First-principles data

Crystal & Space group & Case & Method & Mean distance to the nearest neighbour [Å] & Distance between the film's outermost nuclei [Å] & Shortest distance between two atoms [Å] \\
\hline
GaLaSrO$_4$ & I4mm & (100) face, 3.8 Å slab & DFT-PBEsol & 2.103 & 2.669 & 1.936 \\
NiCoMn$_2$P$_2$ & P2$_1$/m & (010) face, 6.8 Å slab & DFT-PBEsol & 2.220 & 5.283 & 2.135 \\